Simulation summary

DFT (PBEsol) run on ZrTiSeS3O2, sheet (remark: doubtful: the cell and its end members may not have kept one structure) finished: energy of mixing from ZrTiSeS5 and ZrTiSeO5 as such sheets = 151.0 meV/atom
DFT (LDA) run on ZrTiSeSO₄, 2D slab (remark: doubtful: it includes the strain energy of another functional's geometry) finished: energy of mixing from ZrTiSeS5 and ZrTiSeO5 as such sheets = -129.7 meV/atom